Calculated properties

vdW-DF-C09 run on Ir3CuAl4 intermetallic (I4/mmm), ordering with I4/mmm symmetry, 42% of pairs unlike (remark: doubtful: it includes the strain energy of another functional's geometry) finished: ΔH_f = -0.78 eV per atom